First-principles data

tetragonal ordered Ag<sub>3</sub>In<sub>0.5</sub>Al<sub>0.5</sub> (P4/mmm, #123) by r2SCAN+rVV10+SOC -> DOS within ~0.4 eV of E<sub>F</sub> 0.294 states/eV per atom
rhombohedral Zr<sub>2</sub>Ti<sub>2</sub>VN<sub>5</sub> (R-3m, #166), neutral Vac<sub>Ti</sub> defect, calculated in a cell of 40 atoms by r2SCAN+D3(BJ) -> DOS within ~0.4 eV of E<sub>F</sub> 0.384 states/eV per atom